Computed values

Q: What does DD-r2SCANH with spin-orbit coupling give for Sn$_{2}$(AsO$_{4}$)(PO$_{4}$)(OH)$_{2}$·2H$_{2}$O in No. 1?
A: The offset of the lowest direct gap above the band gap computed with DD-r²SCANH is 0.01 eV.

Q: What does DD-r2SCANH give for F1 Mg1 P1 S3 in No. 148?
A: The offset of the lowest direct gap above the band gap computed with DD-r²SCANH is 0.00 eV.